DFT results

r²SCAN ΔSCF on r²SCAN+rVV10 geometries run on bare (110) face of RuAl, C atom (bonded to H, 2 C and Ni; one of 2 alike) of intact adsorbed NiCp2, coverage 1.00 per nm² (remark: not checked against measurements; partly dissociated, with a bond stretched by over 18%) finished: core-level C 1s binding-energy shift (relative to C bonded to 4 H in gaseous CH4, after adding the adsorbate-free surface's work function) = -2.19 eV, initial-state part of the C 1s shift (relative to C bonded to 4 H in gaseous CH4, after adding the adsorbate-free surface's work function) = 1.82 eV, final-state (screening) part of the C 1s shift (relative to C bonded to 4 H in gaseous CH4, after adding the adsorbate-free surface's work function) = -4.01 eV
HSE06-D3(BJ)//r²SCAN+rVV10 run on Si0.5Ge0.5(100)-(2×1), with one H on each dimer atom, etch step (*Ge)(*GeH)(*Si)SiH + HF(g) → (*Ge)(*GeH)(*Si)SiF + H2(g) (HF replacing H), at a site where one Si atom starts bonded to H at 1.49, Si at 2.36, Ge at 2.40, Ge at 2.45 Å, 1.22 nm² cell (remark: not checked against measurements; one random arrangement of the alloy) finished: adsorption energy before reaction (negative if bound) = -0.19 eV, reaction energy (from the separated reactants to the separated products) = -0.86 eV, reaction energy (from the separated reactants to the adsorbed products, before desorption) = -0.93 eV, desorption energy of the gaseous product = 0.07 eV
DFT (r2SCAN) run on non-crystalline In–Ga–Zn oxide with [In]:[Ga]:[Zn] = 2:1:2, O atom (bonded to 1 In, 1 Ga and 2 Zn at 1.88 to 2.16 Å), defect-free, quenched sample 4 (remark: such values missed their lab check; a learned potential made the glass) finished: quadrupole coupling C_Q of ¹⁷O = 1.87 MHz, field-gradient asymmetry η = 0.83
DFT (PBEsol) run on Ag (space group No. 225), atomic S_ads on the (111) face, unreconstructed, with the A step (close-packed, with a square microfacet), on the vicinal (557) surface with terraces 14.1 Å wide, one S per 8.6 Å of step, with S at the step, bonded to 2 Ag of the step's edge and 2 Ag of the step's foot finished: height above the unrelaxed step edge = -0.24 Å, offset from the unrelaxed step edge towards the lower terrace = 1.91 Å, shortest S-Ag distance = 2.49 Å